{"formula": "Al1 Ga2 N3", "sg": "Imm2, no. 44", "xc": "DFT-r2SCAN", "incompressibility [GPa]": 201}